At the rev-vdW-DF2 level, PdNi3GeSi3 (R3) shows a mean density of states in a window of roughly ±0.4 eV centred on E<sub>F</sub> of 0.402 states/eV per atom. At the sX-LDA level, Pb<sub>2</sub>Sn<sub>2</sub>SeTe<sub>2</sub>S (No. 6) shows an absorption edge at α = 10 μm⁻¹ of 0.939 eV, a R(589 nm) of 65.86 %, a n at 589 nm of 5.118, a k at 589 nm of 4.748, a n at 193 nm of 1.242 and a k at 193 nm of 1.808. According to HSE06+D3(BJ), VSnS4 (P2/c) has a total magnetic moment per atom of 0.17 μB per atom. According to HSE06, Ta2V2GaGe (C2/m) has a mean density of states in a window of roughly ±0.4 eV centred on E<sub>F</sub> of 0.436 states/eV per atom and an excess enthalpy over a mechanical mixture of Imma TaVGa and Imma TaVGe of -23.49 meV/atom. According to PBEsol, an Al-for-Sn substitution (site 3 of 6) in Sn<sub>6</sub>GeSi<sub>5</sub> (No. 6) (1 in 12) has an energy of substitution of 0.20 eV. At the r²SCAN level, a Na-for-Lu substitution in zircon-type LuVO<sub>4</sub> (1 in 6) shows a largest on-site spin moment of 0.193 Bohr magnetons. At the PBEsol level, the (001) surface of NiAu (P4/nmm) (20.8 Å film) shows a work function Φ of 5.09 eV. At the r²SCAN+rVV10 level, Hf<sub>2</sub>NiGeSi (No. 12) (remark: doubtful: it includes the strain energy of another functional's geometry) shows a formation enthalpy of -0.85 eV/atom.